Computed values

[PET-OMat-S (machine-learned potential)] MgHfTe2 (space group P63/mmc): bulk modulus B = 66 GPa
[PET-MAD-S 1.6+D3(BJ) (machine-learned potential)] C6F4I2 (space group P21/c): ΔEf = -0.60 eV per atom
[SevenNet-l3i5 (machine-learned potential)] BaPbIn4O8 (space group Pm): ΔEf = -1.57 eV per atom
[PBEsol+DMFT] TaNiB (space group Cmcm), at 4 GPa: largest long-lived d-shell local moment in the paramagnetic state = 0.060 Bohr magnetons, maximum instantaneous local moment of a d shell = 1.042 Bohr magnetons, ratio of the quasiparticle effective mass to the band mass = 1.189
[SOGGA11] Mo2NiPt (space group Pmm2, #25), pressure: 2 GPa: calculated band gap = 0.00 eV
[SevenNet-0 (machine-learned potential)] InB2Al2P5 (space group C2221, #20): θD^el = 419.7 K
[r²SCAN] Zr4MoGa3 (space group I4/mcm), at 16 GPa: V/N = 17.0 Å3/atom
[r²SCAN+D3(BJ)] C6H18Si2Se (space group C2/c, #15): CBM effective mass = 0.50 m0
[HSEsol] NiBiNO (space group P4/nmm, #129), pressure: 12 GPa: calculated band gap = 0.00 eV
[PBEsol+D3(BJ)] MgCdSn4O6 (space group Pm), +2% biaxial strain in the (001) plane: calculated band gap = 0.35 eV
[DFT-LDA] Mg2PdAl (space group P4/mmm, #123), -1.2% axial strain in the [100] direction: V/N = 16.4 Å3/atom
[r²SCAN] La2FeRhGe4 (space group Amm2, #38), ε_biax = +1.5% in the (010) plane, all other strains zero (remark: doubtful: the average over energy may be far from the value at the Fermi level itself, and can even change the other way): D(E) averaged from about 0.2 eV below to about 0.2 eV above EF = 0.418 states/eV per atom